Relaxed structures from a DFT study of these cases:
- tetrakis(dimethylamido)hafnium adsorbed on a full inhibitor layer of aniline (bound by aniline → C6H6N* + ½ H2; 3.4 per nm²) on bare WC(0001), ending in W
- the reaction [C6H5N]H* + Hf(NMe2)4 → [C6H5N]Hf(NMe2)3* + HNMe2 (Hf(NMe2)4 = tetrakis(dimethylamido)hafnium) at a full inhibitor layer of aniline (bound by aniline → C6H6N* + ½ H2; 3.4 per nm²) on bare WC(0001), ending in W
- the reaction Hf(NMe2)4 → C8H23HfN4* + H* (by C-H scission; Hf(NMe2)4 = tetrakis(dimethylamido)hafnium) at a full inhibitor layer of aniline (bound by aniline → C6H6N* + ½ H2; 3.4 per nm²) on bare WC(0001), ending in W
- the reaction Hf(NMe2)4 → Hf(NMe2)3* + NMe2* (Hf(NMe2)4 = tetrakis(dimethylamido)hafnium) at a full inhibitor layer of aniline (bound by aniline → C6H6N* + ½ H2; 3.4 per nm²) on bare WC(0001), ending in W
- tetrakis(dimethylamido)hafnium adsorbed on a full inhibitor layer of aniline (bound by aniline → C6H6N* + ½ H2; 3.4 per nm²), less one molecule per cell, on bare WC(0001), ending in W
- the reaction Hf(NMe2)4 → C8H23HfN4* + H* (by C-H scission; Hf(NMe2)4 = tetrakis(dimethylamido)hafnium) at a full inhibitor layer of aniline (bound by aniline → C6H6N* + ½ H2; 3.4 per nm²), less one molecule per cell, on bare WC(0001), ending in W

They can include metastable forms and reference structures, such as a clean host or a free molecule. Learned potentials proposed many of the starting structures, and made any amorphous part.

A slab (C62H42HfN7W48), relaxed in r2SCAN+rVV10 with the first 36 atoms held:
160
Lattice="10.0706 0 0 -5.0353 8.7213 0 0 0 32.5" pbc="T T F"
W 0 0 6
W 5.035 0 6
W 2.518 1.454 6
W 7.553 1.454 6
W 0 2.907 6
W 5.035 2.907 6
W -2.518 4.361 6
W 2.518 4.361 6
W 0 5.814 6
W 5.035 5.814 6
W -2.518 7.268 6
W 2.518 7.268 6
C 1.679 0 7.416
C 6.714 0 7.416
C -0.839 1.454 7.416
C 4.196 1.454 7.416
C 1.679 2.907 7.416
C 6.714 2.907 7.416
C -0.839 4.361 7.416
C 4.196 4.361 7.416
C -3.357 5.814 7.416
C 1.679 5.814 7.416
C -0.839 7.268 7.416
C 4.196 7.268 7.416
W 0 0 8.833
W 5.035 0 8.833
W 2.518 1.454 8.833
W 7.553 1.454 8.833
W 0 2.907 8.833
W 5.035 2.907 8.833
W -2.518 4.361 8.833
W 2.518 4.361 8.833
W 0 5.814 8.833
W 5.035 5.814 8.833
W -2.518 7.268 8.833
W 2.518 7.268 8.833
C 1.68 2.908 10.248
C 1.679 0.001 10.251
C 6.716 0.001 10.263
C 9.225 1.449 10.25
C 4.199 1.454 10.254
C 6.715 2.907 10.259
C -0.843 4.364 10.253
C 4.2 4.361 10.254
C -3.356 5.811 10.263
C 1.681 5.819 10.253
C -0.839 7.272 10.251
C 4.194 7.265 10.257
W -0.004 2.904 11.645
W 5.039 0.002 11.67
W 2.521 1.456 11.659
W 7.551 1.451 11.68
W 5.038 2.905 11.669
W 2.522 4.365 11.654
W 7.548 4.358 11.684
W 0.004 5.821 11.661
W 5.036 5.81 11.674
W -2.511 7.269 11.671
W 2.519 7.271 11.678
W 5.028 8.719 11.663
C 1.663 0.01 13.082
C 9.226 1.428 13.092
C 4.199 1.473 13.112
C 1.674 2.911 13.067
C 6.708 2.898 13.135
C 4.181 4.346 13.098
C -0.843 4.361 13.076
C -3.335 5.821 13.149
C 1.691 5.827 13.109
C -0.823 7.268 13.087
C 4.177 7.265 13.116
C 1.681 8.712 13.147
W 2.513 1.458 14.439
W 0.006 2.884 14.449
W 5.016 8.692 14.441
W 4.967 0.028 14.486
W 7.571 1.452 14.495
W 5.024 2.956 14.501
W 2.492 4.339 14.485
W 7.583 4.307 14.541
W 0.013 5.779 14.475
W 5.04 5.76 14.45
W -2.507 7.406 14.472
W 2.522 7.245 14.56
C -0.703 4.287 16.07
C 6.48 0.388 16.167
C 6.345 5.38 16.206
C -3.64 6.843 16.2
C 1.421 2.98 16.338
H -2.67 4.845 16.358
H -0.536 8.121 16.366
C -0.054 3.004 16.525
C 1.455 5.426 16.495
H 8.477 1.166 16.571
C 2.201 4.196 16.613
C -0.005 5.537 16.557
H 1.916 2.052 16.702
N 2.257 6.607 16.725
C 5.279 0.061 16.838
N 5.213 3.318 16.808
C 7.467 1.017 16.968
H 6.063 2.808 17.066
C 5.397 4.721 17.072
H 3.149 6.371 17.159
H -0.494 2.395 17.305
H -0.459 6.198 17.291
H 1.769 7.276 17.316
C -4.292 7.512 17.295
H 4.457 2.925 17.363
H 2.977 4.175 17.365
H -4.194 8.595 17.383
C 4.864 5.41 18.137
C 5.016 0.38 18.172
H -1.899 8.277 18.156
C 7.242 1.287 18.322
C 5.093 6.81 18.267
N 3.76 0.145 18.692
H 7.437 3.972 18.744
C 6.041 0.96 18.942
H 8.043 1.726 18.909
H 4.263 4.894 18.88
H -0.949 4.429 18.989
H -2.208 5.675 18.988
H 4.658 7.333 19.113
H 0.876 0.94 19.303
C -1.979 4.647 19.313
H 2.085 6.071 19.389
H 0.356 6.387 19.6
H 3.689 0.018 19.689
H 5.9 1.13 20.004
H 1.88 2.189 20.046
C 1.289 6.206 20.139
C 1.163 1.394 20.264
H 8.785 0.323 20.432
H 5.894 3.972 20.737
N -2.127 4.478 20.747
H 1.537 7.119 20.705
H 1.682 0.61 20.843
N 0.021 1.91 20.979
H 3.242 4.563 21.025
N 1.176 5.052 20.999
H 6.227 5.692 20.956
C 6.594 4.684 21.205
C 9.147 0.866 21.318
Hf -0.374 3.837 21.534
C 2.413 4.798 21.712
H 8.267 1.283 21.823
H 9.592 0.12 21.996
H 6.539 4.555 22.288
H 2.727 5.661 22.319
H 2.306 3.942 22.391
H -0.712 5.915 23.428
N -0.59 3.817 23.554
H -0.449 1.783 24.024
C -0.706 5.119 24.183
C -0.562 2.747 24.522
H -1.638 5.212 24.76
H 0.13 5.323 24.869
H -1.486 2.714 25.119
H 0.274 2.86 25.229

A slab (C62H42HfN7W48), relaxed in r2SCAN+rVV10 with the first 36 atoms held:
160
Lattice="10.0706 0 0 -5.0353 8.7213 0 0 0 32.5" pbc="T T F"
W 0 0 6
W 5.035 0 6
W 2.518 1.454 6
W 7.553 1.454 6
W 0 2.907 6
W 5.035 2.907 6
W -2.518 4.361 6
W 2.518 4.361 6
W 0 5.814 6
W 5.035 5.814 6
W -2.518 7.268 6
W 2.518 7.268 6
C 1.679 0 7.416
C 6.714 0 7.416
C -0.839 1.454 7.416
C 4.196 1.454 7.416
C 1.679 2.907 7.416
C 6.714 2.907 7.416
C -0.839 4.361 7.416
C 4.196 4.361 7.416
C -3.357 5.814 7.416
C 1.679 5.814 7.416
C -0.839 7.268 7.416
C 4.196 7.268 7.416
W 0 0 8.833
W 5.035 0 8.833
W 2.518 1.454 8.833
W 7.553 1.454 8.833
W 0 2.907 8.833
W 5.035 2.907 8.833
W -2.518 4.361 8.833
W 2.518 4.361 8.833
W 0 5.814 8.833
W 5.035 5.814 8.833
W -2.518 7.268 8.833
W 2.518 7.268 8.833
C 1.679 0.001 10.249
C 9.228 1.451 10.248
C 1.679 2.906 10.247
C -0.845 4.362 10.249
C 1.682 5.818 10.248
C -0.839 7.271 10.247
C 6.715 0 10.254
C 4.199 1.456 10.251
C 6.715 2.908 10.256
C 4.199 4.36 10.252
C -3.355 5.811 10.26
C 4.198 7.265 10.253
W 5.039 0.002 11.668
W 10.068 0 11.665
W 2.52 1.458 11.663
W 7.548 1.451 11.675
W -0.007 2.903 11.653
W 5.038 2.908 11.673
W 2.519 4.362 11.658
W 7.544 4.359 11.688
W 0.001 5.82 11.659
W 5.038 5.811 11.675
W -2.511 7.269 11.675
W 2.519 7.271 11.67
C 1.667 0.013 13.081
C 9.22 1.436 13.1
C 4.212 1.47 13.11
C 1.667 2.909 13.077
C 6.709 2.902 13.134
C 4.178 4.342 13.1
C -0.853 4.357 13.082
C -3.342 5.828 13.146
C 1.685 5.82 13.097
C -0.818 7.277 13.073
C 4.188 7.268 13.101
C 1.67 8.705 13.123
W 2.518 1.464 14.435
W -0.006 5.807 14.443
W 5.032 0.05 14.529
W 7.58 1.406 14.462
W -0.007 2.905 14.465
W 5.035 2.933 14.507
W 2.498 4.34 14.488
W 5.015 5.767 14.46
W 2.525 7.264 14.511
W -2.504 7.414 14.477
W 5.023 8.695 14.452
W 7.557 4.334 14.556
C -0.769 4.362 16.076
C 6.291 5.43 16.209
C -3.693 6.897 16.174
H -2.739 4.891 16.378
C 1.323 3.084 16.503
C 1.366 5.546 16.492
H 7.542 0.862 16.607
C -0.131 3.105 16.576
C 2.117 4.31 16.626
C -0.079 5.62 16.551
C 5.379 0.411 16.693
N 2.144 6.75 16.676
N 5.14 3.392 16.837
H 1.817 2.18 16.892
H 5.961 2.856 17.133
C 5.322 4.794 17.076
H 1.612 7.485 17.141
C 6.622 0.845 17.231
H -0.671 2.39 17.181
H -0.568 6.37 17.16
H 3.005 6.572 17.195
H 2.921 4.33 17.348
C -4.35 7.594 17.252
H -1.632 8.562 17.337
H -4.224 8.674 17.342
H 4.359 3.005 17.36
C 4.379 0.201 17.663
C 4.773 5.512 18.113
C 5.005 6.914 18.217
C 6.829 1.071 18.591
H -2.42 5.677 18.691
H 7.802 1.403 18.942
H 4.166 5.014 18.863
C 4.576 0.362 19.046
H 7.525 3.931 18.952
H -0.959 4.71 18.963
H 4.558 7.456 19.044
H 1.532 5.383 19.067
C -2 4.835 19.265
C 5.813 0.839 19.509
H -2.227 8.236 19.544
H 0.527 6.626 19.818
N 3.559 0.065 19.939
C 1.402 5.979 19.982
H 2.27 6.649 20.085
H 2.525 3.589 20.53
H 5.979 0.984 20.571
N -2.103 5.044 20.693
H 6.025 5.91 20.739
H -1.177 8.416 20.838
H 6.065 4.144 20.865
N 1.222 5.136 21.149
C 6.595 5.065 21.154
C 2.351 4.268 21.38
H 3.279 4.844 21.532
Hf -0.589 5.415 21.995
H 6.551 5.133 22.248
H 2.184 3.654 22.267
H 8.004 2.738 22.555
H 1.382 7.794 22.618
H 5.362 0.492 22.77
N -0.664 7.339 22.753
H 2.917 0.152 22.965
H -2.742 7.225 23.084
C 0.473 8.17 23.094
C -1.887 7.861 23.333
C -1.591 2.885 23.527
N -0.821 4.112 23.535
H -0.956 2.009 23.727
H 0.647 8.203 24.181
H 7.691 2.896 24.295
H -1.826 7.922 24.431
C -0.203 4.355 24.823
H 0.37 5.287 24.809
H 0.487 3.545 25.102
H -0.951 4.439 25.626

A slab (C62H42HfN7W48), relaxed in r2SCAN+rVV10 with the first 36 atoms held:
160
Lattice="10.0706 0 0 -5.0353 8.7213 0 0 0 32.5" pbc="T T F"
W 0 0 6
W 5.035 0 6
W 2.518 1.454 6
W 7.553 1.454 6
W 0 2.907 6
W 5.035 2.907 6
W -2.518 4.361 6
W 2.518 4.361 6
W 0 5.814 6
W 5.035 5.814 6
W -2.518 7.268 6
W 2.518 7.268 6
C 1.679 0 7.416
C 6.714 0 7.416
C -0.839 1.454 7.416
C 4.196 1.454 7.416
C 1.679 2.907 7.416
C 6.714 2.907 7.416
C -0.839 4.361 7.416
C 4.196 4.361 7.416
C -3.357 5.814 7.416
C 1.679 5.814 7.416
C -0.839 7.268 7.416
C 4.196 7.268 7.416
W 0 0 8.833
W 5.035 0 8.833
W 2.518 1.454 8.833
W 7.553 1.454 8.833
W 0 2.907 8.833
W 5.035 2.907 8.833
W -2.518 4.361 8.833
W 2.518 4.361 8.833
W 0 5.814 8.833
W 5.035 5.814 8.833
W -2.518 7.268 8.833
W 2.518 7.268 8.833
C 1.676 0.004 10.248
C 1.677 2.909 10.247
C -0.847 4.358 10.249
C 1.684 5.813 10.246
C -0.838 7.27 10.239
C 6.719 0 10.251
C 9.225 1.448 10.253
C 4.199 1.461 10.254
C 6.712 2.908 10.264
C 4.202 4.358 10.263
C 6.713 5.809 10.257
C 4.2 7.267 10.256
W 0.006 5.812 11.644
W 5.045 0.001 11.651
W 10.064 -0.001 11.673
W 2.519 1.46 11.658
W 7.553 1.452 11.681
W -0.014 2.901 11.654
W 5.041 2.91 11.697
W 2.521 4.36 11.665
W 7.543 4.361 11.693
W 5.038 5.814 11.68
W -2.512 7.273 11.654
W 2.523 7.267 11.669
C -0.811 7.264 13.023
C 1.659 0.02 13.076
C 9.212 1.431 13.117
C 4.212 1.463 13.11
C 1.648 2.91 13.071
C -0.853 4.354 13.083
C 4.166 4.367 13.141
C -3.327 5.84 13.131
C 1.678 5.809 13.089
C 4.19 7.27 13.122
C 1.69 8.694 13.11
C 6.723 2.91 13.163
W 5.004 0.004 14.434
W 2.497 1.508 14.411
W -0.021 5.819 14.432
W -2.475 7.432 14.431
W 7.559 1.378 14.488
W -0.024 2.906 14.475
W 2.472 4.333 14.506
W 4.998 5.787 14.477
W 2.495 7.231 14.501
W 5.045 8.701 14.509
W 5.106 2.891 14.604
W -2.511 4.39 14.554
C -0.835 4.39 16.1
C -3.657 7.204 16.131
C 5.685 1.355 16.166
C 6.32 5.73 16.187
C 1.282 3.167 16.549
H -2.816 5.167 16.492
C 1.282 5.628 16.512
H 3.594 0.845 16.592
H 7.684 2.182 16.575
C -0.163 3.153 16.588
C 2.057 4.407 16.646
C -0.155 5.654 16.555
N 2.036 6.849 16.662
N 5.034 3.769 16.756
C 5.078 5.219 16.772
C 4.633 0.665 16.856
C 6.917 1.466 16.906
H 1.785 2.288 16.969
C -4.426 7.982 17.048
H -0.681 6.446 17.068
H 1.491 7.574 17.114
H 0.823 0.322 17.166
H -0.66 2.409 17.199
H 4.17 3.413 17.154
H 2.898 6.709 17.198
H 5.791 3.372 17.322
H 2.812 4.45 17.42
C 4.618 5.958 17.919
C 4.867 7.314 18.033
C 4.779 0.08 18.149
H -2.079 8.057 18.078
C 7.056 0.908 18.169
H 7.996 1.04 18.695
H 4.063 5.444 18.702
C 6.021 0.205 18.79
N -1.341 8.242 18.761
H 4.467 7.863 18.88
H -1.276 5.488 18.952
H 7.51 4.286 19.222
H 1.082 1.334 19.276
H -3.466 6.464 19.279
H 3.085 2.322 19.554
H 4.792 2.788 19.614
C -2.002 5.117 19.675
H 1.114 8.535 19.793
H -0.461 1.122 20.105
N -2.904 6.202 20.094
C 3.92 2.513 20.235
C 0.611 1.319 20.264
H -1.476 4.733 20.55
H 0.689 2.334 20.689
H 3.658 3.402 20.834
H 5.758 4.76 20.786
Hf -1.919 8.339 20.799
N 1.206 0.313 21.116
N 4.207 1.362 21.061
C 6.215 5.705 21.099
H 0.368 6.213 21.075
H 6.255 1.862 21.243
H 5.433 6.448 21.252
C 5.376 1.615 21.867
H 6.744 5.542 22.041
C 0.147 6.402 22.13
H 4.465 8.674 22.202
N -0.967 7.309 22.273
C 0.489 0.211 22.366
H 5.628 0.74 22.468
H 5.228 2.468 22.55
H -0.046 5.428 22.607
H 1.06 6.81 22.593
H 0.503 1.156 22.935
H -4.122 8.153 23.005
C -1.228 7.642 23.656
H -1.979 8.437 23.731
H -1.597 6.78 24.233
H -0.323 8.011 24.163

A slab (C60H35HfN6W48), relaxed in r2SCAN+rVV10 with the first 36 atoms held:
150
Lattice="10.0706 0 0 -5.0353 8.7213 0 0 0 32.5" pbc="T T F"
W 0 0 6
W 5.035 0 6
W 2.518 1.454 6
W 7.553 1.454 6
W 0 2.907 6
W 5.035 2.907 6
W -2.518 4.361 6
W 2.518 4.361 6
W 0 5.814 6
W 5.035 5.814 6
W -2.518 7.268 6
W 2.518 7.268 6
C 1.679 0 7.416
C 6.714 0 7.416
C -0.839 1.454 7.416
C 4.196 1.454 7.416
C 1.679 2.907 7.416
C 6.714 2.907 7.416
C -0.839 4.361 7.416
C 4.196 4.361 7.416
C -3.357 5.814 7.416
C 1.679 5.814 7.416
C -0.839 7.268 7.416
C 4.196 7.268 7.416
W 0 0 8.833
W 5.035 0 8.833
W 2.518 1.454 8.833
W 7.553 1.454 8.833
W 0 2.907 8.833
W 5.035 2.907 8.833
W -2.518 4.361 8.833
W 2.518 4.361 8.833
W 0 5.814 8.833
W 5.035 5.814 8.833
W -2.518 7.268 8.833
W 2.518 7.268 8.833
C 1.679 2.908 10.248
C 1.679 0.001 10.251
C 6.715 0.001 10.263
C 9.225 1.448 10.25
C 4.199 1.454 10.254
C 6.715 2.908 10.259
C -0.843 4.365 10.252
C 4.2 4.36 10.254
C -3.355 5.811 10.263
C 1.681 5.818 10.252
C -0.839 7.273 10.252
C 4.194 7.265 10.256
W -0.005 2.904 11.644
W 5.039 0.002 11.673
W 2.521 1.456 11.659
W 7.55 1.451 11.681
W 5.039 2.905 11.67
W 2.522 4.364 11.653
W 7.548 4.36 11.684
W 0.004 5.822 11.661
W 5.037 5.81 11.673
W -2.511 7.27 11.672
W 2.519 7.271 11.676
W 5.028 8.72 11.663
C 1.662 0.011 13.083
C 9.226 1.428 13.093
C 4.2 1.473 13.113
C 1.673 2.912 13.065
C 6.707 2.901 13.137
C 4.182 4.346 13.097
C -0.843 4.362 13.074
C -3.336 5.823 13.147
C 1.692 5.827 13.105
C -0.822 7.269 13.088
C 4.179 7.266 13.112
C 1.68 8.71 13.148
W 2.513 1.461 14.437
W 0.005 2.886 14.447
W 5.038 5.762 14.448
W 5.015 8.693 14.443
W 4.964 0.03 14.49
W 7.567 1.45 14.499
W 5.023 2.959 14.504
W -2.49 4.313 14.541
W 2.494 4.34 14.484
W 0.014 5.782 14.474
W 2.527 7.239 14.549
W -2.508 7.406 14.475
C -0.701 4.287 16.07
C 6.44 0.466 16.178
C 6.334 5.39 16.21
C -3.645 6.853 16.205
C 1.431 2.991 16.328
H -2.683 4.854 16.352
H -0.505 8.098 16.392
H 8.425 1.312 16.528
C -0.044 3.006 16.52
C 1.455 5.438 16.49
C 2.206 4.21 16.609
C -0.005 5.538 16.56
H 1.93 2.063 16.689
N 2.246 6.626 16.723
N 5.199 3.329 16.816
C 5.288 0.05 16.872
C 7.433 1.1 16.958
H 6.04 2.814 17.094
C 5.386 4.732 17.08
H 3.132 6.408 17.179
H -0.47 2.393 17.306
H -0.456 6.183 17.311
H 1.735 7.31 17.28
C -4.298 7.526 17.299
H 4.435 2.941 17.363
H 2.984 4.192 17.358
H -4.192 8.607 17.396
C 4.847 5.425 18.142
C 5.076 0.241 18.248
H -1.79 8.19 18.198
C 7.239 1.333 18.321
C 5.075 6.827 18.265
H -1.888 4.453 18.359
H 8.026 1.82 18.888
H 4.244 4.912 18.885
N -1.067 8.423 18.879
C 6.084 0.911 18.973
H 4.639 7.356 19.107
H -2.793 5.745 19.16
H 0.314 3.79 19.26
C -2.154 4.869 19.342
H 7.293 4.129 19.869
H 1.644 6.685 19.934
H 5.969 1.042 20.043
N -0.975 5.231 20.106
C -0.045 4.135 20.242
Hf -0.975 7.184 20.586
H -0.517 3.275 20.743
H 2.577 7.986 20.674
H 0.818 4.432 20.841
C 1.907 7.143 20.9
H 1.313 0.678 21.528
H 2.479 6.395 21.469
H 5.377 7.11 21.577
N 0.718 7.574 21.613
H 3.064 0.861 21.684
H 6.473 5.725 21.738
N -2.636 7.582 21.664
C 2.208 0.256 22.011
C -3.76 6.76 22.045
H 6.69 0.387 22.719
C 1.03 8.214 22.868
H 2.102 0.397 23.097
H 6.151 6.77 23.133
H 0.115 8.518 23.379
H 1.583 7.541 23.539

A slab (C56H36HfN6W48), relaxed in r2SCAN+rVV10 with the first 36 atoms held:
147
Lattice="10.0706 0 0 -5.0353 8.7213 0 0 0 30" pbc="T T F"
W 0 0 6
W 5.035 0 6
W 2.518 1.454 6
W 7.553 1.454 6
W 0 2.907 6
W 5.035 2.907 6
W -2.518 4.361 6
W 2.518 4.361 6
W 0 5.814 6
W 5.035 5.814 6
W -2.518 7.268 6
W 2.518 7.268 6
C 1.679 0 7.416
C 6.714 0 7.416
C -0.839 1.454 7.416
C 4.196 1.454 7.416
C 1.679 2.907 7.416
C 6.714 2.907 7.416
C -0.839 4.361 7.416
C 4.196 4.361 7.416
C -3.357 5.814 7.416
C 1.679 5.814 7.416
C -0.839 7.268 7.416
C 4.196 7.268 7.416
W 0 0 8.833
W 5.035 0 8.833
W 2.518 1.454 8.833
W 7.553 1.454 8.833
W 0 2.907 8.833
W 5.035 2.907 8.833
W -2.518 4.361 8.833
W 2.518 4.361 8.833
W 0 5.814 8.833
W 5.035 5.814 8.833
W -2.518 7.268 8.833
W 2.518 7.268 8.833
C 9.231 1.449 10.247
C -0.838 7.268 10.246
C 1.676 0 10.25
C 4.198 1.457 10.253
C 1.684 2.91 10.251
C 6.711 2.913 10.254
C -0.843 4.365 10.251
C 4.199 4.362 10.256
C 1.684 5.819 10.258
C 6.71 5.813 10.253
C 4.193 7.266 10.259
C 1.679 8.715 10.257
W -0.004 2.902 11.648
W 2.525 1.45 11.661
W 7.552 1.453 11.66
W 5.036 2.913 11.674
W 2.525 4.367 11.667
W 7.547 4.368 11.676
W 0.002 5.819 11.663
W 5.033 5.812 11.676
W -2.516 7.265 11.661
W 2.517 7.265 11.694
W -0.002 8.719 11.662
W 5.028 8.72 11.669
C 9.227 1.446 13.101
C 4.203 1.454 13.117
C 1.692 2.903 13.067
C 6.716 2.927 13.101
C 4.201 4.348 13.118
C -0.86 4.364 13.078
C -3.348 5.809 13.11
C 1.678 5.826 13.145
C -0.835 7.266 13.086
C 4.183 7.269 13.136
C -3.366 8.71 13.088
C 1.665 8.702 13.101
W 2.51 1.426 14.435
W 7.493 1.452 14.431
W 0.039 2.936 14.422
W -2.53 7.281 14.426
W 4.99 0.001 14.493
W 5.055 2.923 14.534
W 2.527 4.327 14.492
W -0.019 5.806 14.487
W 5.061 5.82 14.455
W -5.019 8.695 14.46
W -2.477 4.386 14.55
W 2.536 7.285 14.63
C 6.668 0.175 15.976
C -0.704 4.299 16.043
C 1.459 2.946 16.246
C 6.739 2.602 16.344
C 7.503 1.325 16.471
C -0.037 2.983 16.463
H 1.925 1.983 16.569
C 2.24 4.138 16.64
C 1.496 5.349 16.603
C 0.049 5.482 16.587
C 5.34 0.114 16.683
H 7.281 3.488 16.715
H 5.008 8.493 16.679
C 5.305 2.598 16.778
N 2.291 6.516 16.821
C 4.8 1.326 17.18
H 5.062 5.834 17.182
H 3.188 6.295 17.237
H -0.007 7.933 17.202
H 8.232 1.168 17.258
H -0.471 2.416 17.277
H 3.119 4.067 17.273
H -0.429 6.176 17.272
H 4.996 3.442 17.39
H 1.831 7.209 17.404
H -3.51 8.186 17.454
C -4.551 8.453 17.681
H 3.246 0.417 18.118
H 0.438 0.741 18.1
N 3.795 1.265 18.109
C 5.322 6.143 18.221
H 3.251 2.103 18.25
H 6.417 6.043 18.268
N 4.889 7.486 18.533
H 4.884 5.416 18.914
H 7.852 2.931 19.017
H 1.204 5.287 19.242
H 6.754 1.596 19.343
H -0.146 7.361 19.554
C 7.568 2.187 19.775
H 0.108 2.809 19.763
H 2.838 5.23 19.924
N 8.697 1.349 20.137
C 1.832 5.641 20.073
Hf 3.671 8.04 20.1
N 1.867 7.091 20.152
H 5.601 0.005 20.419
C 0.543 7.636 20.368
C -0.238 2.138 20.567
H 7.172 2.733 20.645
H -3.48 7.836 20.79
H 0.6 1.494 20.852
H 1.435 5.199 21
H 0.103 7.26 21.304
H -0.48 2.768 21.436
N 4.753 7.289 21.65
C -3.873 7.37 21.699
H -3.414 6.372 21.778
H -3.521 7.958 22.56
H 3.124 6.545 22.743
C 4.213 6.605 22.807
H 4.605 5.579 22.891
H 4.466 7.125 23.743

A slab (C56H36HfN6W48), relaxed in r2SCAN+rVV10 with the first 36 atoms held:
147
Lattice="10.0706 0 0 -5.0353 8.7213 0 0 0 30" pbc="T T F"
W 0 0 6
W 5.035 0 6
W 2.518 1.454 6
W 7.553 1.454 6
W 0 2.907 6
W 5.035 2.907 6
W -2.518 4.361 6
W 2.518 4.361 6
W 0 5.814 6
W 5.035 5.814 6
W -2.518 7.268 6
W 2.518 7.268 6
C 1.679 0 7.416
C 6.714 0 7.416
C -0.839 1.454 7.416
C 4.196 1.454 7.416
C 1.679 2.907 7.416
C 6.714 2.907 7.416
C -0.839 4.361 7.416
C 4.196 4.361 7.416
C -3.357 5.814 7.416
C 1.679 5.814 7.416
C -0.839 7.268 7.416
C 4.196 7.268 7.416
W 0 0 8.833
W 5.035 0 8.833
W 2.518 1.454 8.833
W 7.553 1.454 8.833
W 0 2.907 8.833
W 5.035 2.907 8.833
W -2.518 4.361 8.833
W 2.518 4.361 8.833
W 0 5.814 8.833
W 5.035 5.814 8.833
W -2.518 7.268 8.833
W 2.518 7.268 8.833
C 9.232 1.449 10.248
C -0.841 7.266 10.248
C 1.678 0 10.251
C 4.196 1.458 10.253
C 1.684 2.908 10.251
C 6.711 2.913 10.255
C -0.842 4.364 10.25
C 4.199 4.36 10.256
C 1.682 5.816 10.251
C 6.713 5.813 10.253
C 4.197 7.266 10.253
C 1.678 8.718 10.251
W 10.067 0 11.671
W 2.524 1.453 11.667
W 7.552 1.454 11.661
W -0.002 2.903 11.65
W 5.035 2.912 11.681
W 2.524 4.366 11.669
W 7.547 4.366 11.678
W -0.001 5.818 11.665
W 5.037 5.812 11.672
W -2.517 7.266 11.668
W 2.519 7.259 11.676
W -0.005 8.72 11.658
C 9.218 1.448 13.108
C 4.197 1.457 13.122
C 1.698 2.912 13.076
C 6.717 2.919 13.11
C 4.194 4.346 13.123
C -0.857 4.37 13.082
C -3.35 5.809 13.112
C 1.674 5.816 13.121
C -0.84 7.26 13.094
C 4.199 7.271 13.11
C -3.364 8.718 13.102
C 1.668 8.705 13.08
W 7.497 1.421 14.446
W 0.041 2.941 14.411
W -2.54 7.268 14.446
W 2.509 1.449 14.451
W -2.482 4.376 14.539
W 2.54 4.379 14.523
W -0.007 5.804 14.497
W 5.044 5.82 14.454
W 2.506 7.281 14.506
W -0.038 8.717 14.472
W 5.049 8.688 14.464
W 5.065 2.917 14.555
C -0.734 4.277 16.016
C 1.646 8.693 16.038
C 1.429 2.983 16.241
C 6.751 2.467 16.429
C -0.07 2.958 16.441
C 7.481 1.174 16.499
H 1.906 2.035 16.58
C 5.294 0.011 16.651
C 2.15 4.203 16.722
C -0.038 5.434 16.69
C 5.308 2.508 16.783
H 7.311 3.324 16.819
H 0.583 0.136 16.937
H -2.628 7.012 17.048
C 4.744 1.236 17.116
C 1.318 5.293 17.123
H -0.142 7.844 17.125
H 8.259 1.03 17.234
H -0.496 2.4 17.263
H 3.05 4.058 17.314
H -0.65 6.104 17.28
H 4.993 3.34 17.411
H 4.504 7.734 17.734
H 6.209 6.001 17.768
H 1.478 7.133 17.946
C -4.773 8.47 17.934
H 3.061 0.383 17.957
N 3.675 1.192 17.954
N 1.861 6.197 17.987
H 2.872 6.214 17.972
C -3.101 6.756 18.025
H 3.218 2.056 18.2
H -0.178 0.591 18.481
H -2.339 6.289 18.656
N -3.668 7.907 18.67
H 0.721 3.492 19.328
H 3.138 3.535 19.899
H -0.585 8.633 19.986
H -0.307 2.257 20.08
C 0.591 2.868 20.225
H 4.353 6.633 20.241
N 1.755 2.037 20.482
H -0.124 7.005 20.508
Hf -3.427 8.709 20.543
C 2.922 2.853 20.739
H 2.999 7.672 20.727
H 3.808 2.235 20.902
C -0.545 7.962 20.853
H 0.389 3.548 21.068
C 3.951 7.23 21.064
N -1.863 7.788 21.442
N 4.901 8.244 21.473
H 2.783 3.49 21.626
H 0.167 8.396 21.571
H 3.711 6.543 21.889
H 8.474 0.817 22.295
H -1.444 5.912 22.318
C 9.426 0.333 22.562
C -1.824 6.908 22.589
H 0.066 1.123 22.823
H -2.823 6.787 23.012
H -1.164 7.301 23.376
H 4.211 8.453 23.464
